Calculated properties

When Ti2NbVO8 in Pmmm ((100)-plane biaxial strain: -2%) is calculated with DFT-PBE, the density of states N(E) averaged over approximately EF ± 0.4 eV is 0.422 states/eV per atom, the degree of spin polarisation around EF is 66.43 % and the maximum site-projected spin moment is 1.291 μB.

When W2NCl8 in P-1 is calculated with DFT-PBE (remark: doubtful), the density of states N(E) averaged over approximately EF ± 0.4 eV is 0.411 states/eV per atom.

When Pt3Ni4 in Cm (non-spin-polarized) is calculated with DFT-PBE (remark: doubtful), the density of states N(E) averaged over approximately EF ± 0.4 eV is 1.889 states/eV per atom.

We ran DFT-PBE on HfNbTi2O8 in P-4m2 (remark: doubtful) and found that its density of states N(E) averaged over approximately EF ± 0.4 eV is 0.339 states/eV per atom and its degree of spin polarisation around EF is 68.25 %.

When LaMn4Al8 in I4/mmm is calculated with DFT-r2SCAN, the density of states N(E) averaged over approximately EF ± 0.4 eV is 0.497 states/eV per atom, the degree of spin polarisation around EF is -38.66 % and the maximum site-projected spin moment is 2.862 μB.

We ran DFT-PBEsol on ordered Hf0.5Zr0.5Ta1.5Nb0.5C3 in Cm ([001] axis strained by +2.25%, remaining dimensions unchanged) and found that its density of states N(E) averaged over approximately EF ± 0.4 eV is 0.306 states/eV per atom, its strain-induced change in total energy is 9.644 meV atom⁻¹ and its applied uniaxial stress (σ > 0 for tension) is 12.10 GPa.

We ran rev-vdW-DF2 on PdBrI in R3m (on the lattice of NiBrI) and found that its density of states N(E) averaged over approximately EF ± 0.4 eV is 1.138 states/eV per atom.

We ran DFT-PBEsol on lithium iron arsenide (LiFeAs) in P4/nmm (non-spin-polarized) and found that its density of states N(E) averaged over approximately EF ± 0.4 eV is 0.636 states/eV per atom.

We ran DFT-PBE on Hf2Ni3Si4 in Cmce and found that its density of states N(E) averaged over approximately EF ± 0.4 eV is 0.402 states/eV per atom.

When Ta2ZrCN2 in Cm is calculated with SCAN, the density of states N(E) averaged over approximately EF ± 0.4 eV is 0.385 states/eV per atom.

When Mn3SeO6 in R-3 is calculated with TPSS, the density of states N(E) averaged over approximately EF ± 0.4 eV is 0.277 states/eV per atom, the degree of spin polarisation around EF is 99.97 % and the maximum site-projected spin moment is 3.958 μB.

When Sr3Zr2S4Te3 in I4mm is calculated with DFT-PBE (remark: doubtful), the density of states N(E) averaged over approximately EF ± 0.4 eV is 0.213 states/eV per atom.

We ran DFT-PBEsol on Ta3AlC2 in P63/mmc (-1% biaxial strain in the (0001) plane) and found that its density of states N(E) averaged over approximately EF ± 0.4 eV is 0.173 states/eV per atom, its strain-induced change in total energy is 4.191 meV atom⁻¹ and its average in-plane stress (tensile positive) is -5.190 GPa.

We ran DFT-PBEsol on ZrCo6Ge6 in P6/mmm and found that its density of states N(E) averaged over approximately EF ± 0.4 eV is 0.780 states/eV per atom.

When Ti5B2Si in I4/mcm is calculated with DFT-r2SCAN, the density of states N(E) averaged over approximately EF ± 0.4 eV is 1.199 states/eV per atom.

When WNb2Mo3Co7 in R3m ((11-20)-plane biaxial strain: +1.5%) is calculated with DFT-r2SCAN, the density of states N(E) averaged over approximately EF ± 0.4 eV is 1.026 states/eV per atom, the degree of spin polarisation around EF is -25.51 % and the maximum site-projected spin moment is 1.911 μB.

We ran DFT (LDA) on Ti2CN in Cmmm (+3% shear deformation between [100] and [010]) and found that its density of states N(E) averaged over approximately EF ± 0.4 eV is 0.309 states/eV per atom.

We ran LAK on Ti5Ga4 in P6_3/mcm (under uniaxial strain of +3% in the [0001] direction) and found that its density of states N(E) averaged over approximately EF ± 0.4 eV is 0.958 states/eV per atom.

When Hf2ZrNbO8 in P-4m2 (+0.5% biaxial strain in the (110) plane) is calculated with DFT-PBEsol (remark: doubtful), the density of states N(E) averaged over approximately EF ± 0.4 eV is 0.259 states/eV per atom.

When ordered Hg0.25Zn0.75Ba0.5Ca0.5O2 in P4/mmm is calculated with DFT-PBE, the density of states N(E) averaged over approximately EF ± 0.4 eV is 0.127 states/eV per atom.

When TiMo2NbS8 in P3m1 is calculated with DFT-PBEsol, the density of states N(E) averaged over approximately EF ± 0.4 eV is 0.301 states/eV per atom.

We ran rev-vdW-DF2 on Pd2PBr in P-6m2 (remark: doubtful) and found that its density of states N(E) averaged over approximately EF ± 0.4 eV is 0.686 states/eV per atom.

When TiMo2ReTe8 in Pmm2 is calculated with rev-vdW-DF2, the density of states N(E) averaged over approximately EF ± 0.4 eV is 0.304 states/eV per atom.

When NiIr in R-3m is calculated with DFT-PBE (remark: doubtful: the average over energy may be far from the value at the Fermi level itself, and can even change the other way), the density of states N(E) averaged over approximately EF ± 0.4 eV is 1.604 states/eV per atom.